Q: What does HSE06 give for Ca2Zn2Al [Immm, orthorhombic]?
A: The formation energy per atom is -0.27 eV atom⁻¹.